First-principles data

zincblende InP (F-43m), C at an interstitial site (C<sub>i</sub>), net charge +2 e / r²SCAN / d<sub>NN</sub>(C–P): 1.59 Å / k<sub>stretch</sub>(C–P) for the nearest P: 45.8 eV/Å² / d<sub>NN</sub>(C–In): 2.25 Å / k<sub>stretch</sub>(C–In) for the nearest In: 7.7 eV/Å² / d(C–In) for the 2nd–4th nearest In atoms: 3.24 Å / radial force constant k<sub>r</sub> between C and each of the 2nd to 4th closest neighbouring In atoms: 0.0 eV/Å²